We ran WC on Hg_In in ordered In₀.₈Al₀.₂As (I4̄) (1 out of 16) (remark: doubtful: it includes the strain energy of another functional's geometry) and found that its substitutional energy is 1.14 eV.